Computed values

According to r2SCAN + spin-orbit coupling, rhombohedral CoPt2Cu [No. 166] has a mL(Pt) with spins along the c direction of 0.028 μ_B, a Co orbital moment for magnetization along the a axis of 0.045 μ_B, a Pt orbital moment for magnetization along the a axis of 0.055 μ_B and a Cu orbital moment for magnetization along the a axis of -0.007 μ_B.
According to r²SCAN, tetragonal Ir4InB4 [No. 86] has an EFG asymmetry parameter η at the B site of 0.36.
At the r2SCAN+rVV10 with HSE06 band edges level, orthorhombic FeSe2(001) deposited on tetragonal Zr3GeO8(101) shows a valence band step from Zr3GeO8 to FeSe2 of 2.24 eV and a conduction band step from Zr3GeO8 to FeSe2 of -1.92 eV.
According to r2SCAN with HSE06 band edges, a Mn_Zn center in monoclinic BaZn2(PO4)2 [No. 14] (Wyckoff position 4e (0.43, 0.07, 0.71), at the chemical potential limit most favorable to the defect) has a ΔEf(q = 0) with the Fermi energy at the VBM of 0.14 eV.
At the r²SCAN level, LaIr3Al2 [P6/mmm] shows an electric field gradient Vzz at Ir of -19.4 ×10²¹ V/m² and an EFG asymmetry parameter η at the Ir site of 0.92.
According to r²SCAN, Ni2RhIr [I-4m2] has an electric field gradient Vzz at Rh of -0.19 ×10²¹ V/m², an EFG asymmetry parameter η at the Rh site of 0.42, an electric field gradient Vzz at Ir of 0.82 ×10²¹ V/m², an EFG asymmetry parameter η at the Ir site of 0.26, a size of the Ir NMR quadrupolar coupling CQ of 16.1 MHz and a frequency of the uppermost Ir NQR line of 8.14 MHz.
At the r²SCAN level, 197Au Mössbauer spectroscopy of monoclinic BaAuSn2 [No. 15] shows an Au quadrupole splitting of 1.20 mm/s, an electric field gradient Vzz at Au of 10.8 ×10²¹ V/m² and an EFG asymmetry parameter η at the Au site of 0.54.
At the r2SCAN+rVV10 level, WSSe monolayer (Se side down) in contact with Cu(110) shows a vacuum level shift on adding the 2D layer of 0.294 eV.
At the HSE06 + spin-orbit coupling level, Li2Sb [P-62c] shows an undoped c-axis Seebeck coefficient at 300 K of 2 uV/K.
According to r²SCAN, orthorhombic HgZnS2 [No. 33] has an electric field gradient Vzz at Hg of 2.53 ×10²¹ V/m², an EFG asymmetry parameter η at the Hg site of 0.80, a size of the Hg NMR quadrupolar coupling CQ of 23.7 MHz and a frequency of the uppermost Hg NQR line of 13.1 MHz.
According to HSE06 + spin-orbit coupling, CB electrons in tetragonal Ti3Pt4Sb4 [No. 121] has a maximum PF/τ at 300 K with a Seebeck coefficient of at least 100 μV/K in magnitude of 10 ×10¹⁰ W/(m K² s).
At the r2SCAN with HSE06 band edges level, a Gd_Ca center in cotunnite-type CaH2 (at the allowed chemical potentials that minimize its formation energy) (remark: further charges may be stable) shows a ΔEf(q = +1) with the Fermi energy at the VBM of -2.60 eV and a ΔEf(q = 0) with the Fermi energy at the VBM of 1.15 eV.
According to r²SCAN, the 197Au Mössbauer spectrum of YAu2Sb [I4/mmm] has an Au quadrupole splitting of 0.04 mm/s.
At the r²SCAN level, orthorhombic La2YAu [No. 44] shows an electric field gradient Vzz at Au of -14.3 ×10²¹ V/m², an EFG asymmetry parameter η at the Au site of 0.29, a size of the Au NMR quadrupolar coupling CQ of 189 MHz and a frequency of the uppermost Au NQR line of 95.9 MHz.
According to r2SCAN + spin-orbit coupling, p-type transport in monoclinic B2S3 [No. 14] has a (S²σ/τ)_max at T = 300 K of 4.4 ×10¹⁰ W/(m K² s), a (S²σ/τ)_max at T = 600 K of 7.8 ×10¹⁰ W/(m K² s) and a (S²σ/τ)_max at T = 900 K of 13 ×10¹⁰ W/(m K² s).
According to r2SCAN+rVV10, ζ-Fe2N-type W2C(010) grown on rhombohedral LaAlO3(0001) (remark: this method failed a lab check: work of separation) has a work of separation of 1.97 J/m².
At the r²SCAN level, monoclinic SnSb3(PO4)4 [No. 6] shows a heat of formation of -2.00 eV atom⁻¹.
According to r2SCAN+rVV10, Ba2HgSb2 [Cmc21] has an electric field gradient Vzz at Hg of -9.94 ×10²¹ V/m², an EFG asymmetry parameter η at the Hg site of 0.79, a size of the Hg NMR quadrupolar coupling CQ of 93.0 MHz and a frequency of the uppermost Hg NQR line of 51.1 MHz.
At the r2SCAN+rVV10 level, SnS2 monolayer in contact with Sb(0001) shows a vacuum level shift on adding the 2D layer of 1.119 eV.
At the r2SCAN+U+rVV10 shifted to the HSE06 gap level, tetragonal Tl2VCl6 [No. 139] shows a n⊥c (λ = 589 nm) of 2.41 and a real part of the refractive index for E ∥ c at 589 nm of 2.50.
At the HSE06 level, monoclinic AgCu4F8 [No. 12] shows a calculated energy band gap of 0.16 eV.
According to r²SCAN, tetragonal RaFeCm2S5 [No. 108] has a calculated direct gap Eg^dir of 0.59 eV.
According to r2SCAN + spin-orbit coupling, LaMnN2 [Pmmn] has an orbital moment of Mn with magnetisation in the [1 0.02 0] direction of -0.010 μ_B and a mL(Mn) with spins along the c direction of -0.007 μ_B.
At the r²SCAN level, BaSr2Zn [P4mm] shows a magnetic moment of 0.01 μB/atom.